Computed values

SOGGA predicts that tetragonal TiIrPt<sub>2</sub> (#123) has a volume per atom of 14.4 Å³ per atom.
DFT-LDA gives trigonal ZrTi<sub>2</sub>Ni<sub>3</sub>Si<sub>3</sub> (#156) (+1.5% isotropic strain within the (0001) plane) a calculated min. direct gap of 0.956 eV.